Ti5Nb2O14 (space group P42/mnm), neutral O vacancy, O-rich by r2SCAN meta-GGA => E_form 5.56 eV
Bi2PdO4 (space group P4/ncc) by G0W0 from r²SCAN (with r²SCAN's spin-orbit coupling added) => calculated direct bandgap Eg,dir (G0W0 with SOC) 1.85 eV, calculated Eg,dir − Eg (G0W0+SOC) 0.64 eV
YRuAl (space group Pnma), (112) surface by r²SCAN+rVV10 => surface energy γ 1.66 J/m2
Li₂₄TiNb₇O₃₂ (space group Cm, no. 8) by r2SCAN meta-GGA => D_calc 3.88 g/cm3, decomposition energy ΔEd (compound minus competing phases) 17 meV per atom, cohesive energy of the solid 5.39 eV per atom
1T-NbTe₂, spin-restricted by r²SCAN+rVV10 => formation enthalpy -0.51 eV per atom
BaCaMoF7 (space group P21/c), (010) surface by r²SCAN+U => surface energy γ 0.56 J/m2
Th₄PdAg (space group I422, no. 97) by r2SCAN meta-GGA => average volume per atom 27.3 Å³/atom
SnMoO2 (space group C2/m), (001) surface, sites: 1 by RPA, on RPBE's structures => E_ads(Cl) from the RPA -1.19 eV
Te₂SO₇ (space group Pmn2₁, no. 31) by r²SCAN+rVV10 => D_calc 4.66 g/cm3, decomposition energy ΔEd (compound minus competing phases) -46 meV per atom, cohesive energy of the solid 4.04 eV per atom; vs lab value: density = 4.61 g/cm³ (calculated from X-ray cell)
Nd₅Ge₃N(112̄2) slab (space group P6₃/mcm, no. 193) by r2SCAN meta-GGA => surface energy γ 1.02 J/m2
Y₃Ni₂Zn₉(0 1 0) slab (space group Immm, no. 71), spin-restricted by r2SCAN meta-GGA => surface energy γ 1.29 J/m2
SrLuCuS₃(0 1 1) slab (space group Cmcm, no. 63) by r2SCAN meta-GGA => surface energy γ 0.60 J/m2